Simulation summary

## CoPtO₂ delafossite, +1.5% biaxial strain in the (0001) plane
CHGNet 0.3.0 (machine-learned potential) results
strain energy E_s: 3.775 meV atom⁻¹
mean in-plane normal stress in the tension-positive convention: 3.237 GPa

## Mo (Im-3m), -1.6% biaxial strain in the (001) plane
spline MEAM (force field) results
strain energy E_s: 12.34 meV atom⁻¹
mean in-plane normal stress in the tension-positive convention: -7.901 GPa

## cubic perovskite cesium cadmium fluoride, +2% biaxial strain in the (001) plane, other dimensions held
GGA-PBEsol results
strain energy E_s: 5.999 meV atom⁻¹
mean in-plane normal stress in the tension-positive convention: 2.612 GPa

## ordered Ga₀.₅Al₀.₅P (P3m1, no. 156), +2% biaxial strain in the (0001) plane
PBEsol+D3 results
strain energy E_s: 9.634 meV atom⁻¹
mean in-plane normal stress in the tension-positive convention: 3.639 GPa

## AlB₂N₃ (I4̄m2, no. 119), +1% biaxial strain in the (100) plane
GGA-PBEsol results
strain energy E_s: 3.391 meV atom⁻¹
mean in-plane normal stress in the tension-positive convention: 7.488 GPa

## rutile-type ruthenium(IV) oxide, +3% biaxial strain in the (001) plane
PET-MAD-S 1.6 (machine-learned potential) results
strain energy E_s: 21.02 meV atom⁻¹
mean in-plane normal stress in the tension-positive convention: 10.13 GPa

## CuAu-ordered Ga₀.₅Al₀.₅As, -0.8% uniaxial strain along [001]
GFN1-xTB (tight binding) results
strain energy E_s: 0.236 meV atom⁻¹
σ (uniaxial, tension positive): -0.407 GPa

## ordered Ge₀.₅Si₀.₅C (P6̄m2, no. 187), -3% uniaxial strain along [1-100], other dimensions held
PBE+D3 results
strain energy E_s: 20.78 meV atom⁻¹
σ (uniaxial, tension positive): -14.38 GPa

## rhombohedral germanium telluride, -1% biaxial strain in the (0001) plane
PET-OMAD-S (machine-learned potential) results
strain energy E_s: 1.192 meV atom⁻¹
mean in-plane normal stress in the tension-positive convention: -0.743 GPa

## zinc-blende ZnS (F-43m), -0.8% uniaxial strain along [111]
GGA-PBEsol results
strain energy E_s: 0.562 meV atom⁻¹
σ (uniaxial, tension positive): -0.969 GPa

## galena (PbS) (Fm-3m), +1.5% biaxial strain in the (001) plane
PET-OMAD-S (machine-learned potential) results
strain energy E_s: 4.982 meV atom⁻¹
mean in-plane normal stress in the tension-positive convention: 1.996 GPa

## GeSSe (P3m1), -0.5% uniaxial strain along [0001]
PET-OMat-S+D3(BJ) (machine-learned potential) results
strain energy E_s: 0.001 meV atom⁻¹
σ (uniaxial, tension positive): 0.021 GPa